We ran HISS on a C dangling bond (backed by three Si) with N in place of the C near the interface of SiO2 on the polar faces of 4H-SiC (0.9 Å into the 4H-SiC from interface 2, the C face, (000-1), of 4H-SiC against SiO2) (remark: one site in one model; not checked against measurements) and found that its passivation reaction energy (negative if exothermic) exchanging atoms with N2 molecules and graphite (Fermi level at mid-gap of 4H-SiC) is -3.24 eV.